amorphous HfO2 with 6.7 OH/nm², reaction O-H* + Hf(MeCp)2Me(OMe) → O-Hf(MeCp)2Me* + MeOH (Hf(MeCp)2Me(OMe) = methoxo(methyl)bis(methylcyclopentadienyl)hafnium) at a full inhibitor layer of acetic acid (bound by AcOH + OH* → C2H3O2* + H2O; 6.7 per nm²), less one molecule per cell,, A = 1.19 nm² per cell by r2SCAN+rVV10 (remark: a surface atom is drawn up, over an unknown barrier; an unconfirmed saddle; one patch of a glass that a learned potential made) -> reacting H-O distance at the transition state (shorter of two) 1.15 Å, reacting H-O distance at the transition state (longer of two) 1.26 Å, reacting Hf-O distance at the transition state (shorter of two) 2.24 Å, reacting Hf-O distance at the transition state (longer of two) 2.27 Å
amorphous SiO2 with 4.1 OH per nm², reaction O-H* + Hf(MeCp)2Me(OMe) → O-Hf(MeCp)2Me* + MeOH (Hf(MeCp)2Me(OMe) = methoxo(methyl)bis(methylcyclopentadienyl)hafnium) at a full inhibitor layer of bis(dimethylamino)dimethylsilane (bound by SiMe2(NMe2)2 + H* → SiC4H12N* + C2H7N; 2.1 per nm²), 1.45 nm² cell by r2SCAN+rVV10 (remark: one patch of a glass that a learned potential made; the slab has a lower form) -> reacting H-O distance at the transition state (shorter of two) 1.06 Å, reacting H-O distance at the transition state (longer of two) 1.38 Å, reacting Hf-O distance at the transition state (shorter of two) 2.18 Å, reacting Hf-O distance at the transition state (longer of two) 2.62 Å